Computed values

With HSE06, we obtain for the (010) surface of CdSbO2Cl [P21/m] (12.0 Å film) an ionisation energy of 6.5 eV.
With WC, we obtain for the (110) surface of TiSnS$_4$ [Imma] (7.5-Å-thick slab) an ionisation energy of 6.2 eV.
With r2SCAN+D4, we obtain for the (010) surface of monoclinic Ba$_2$BiSbO$_6$ (12.0-Å-thick slab) an ionisation energy of 5.2 eV.
With SCAN+rVV10, we obtain for the (001) surface of PdSnS [P2$_1$3] (12.2-Å-thick slab) an ionisation energy of 5.2 eV.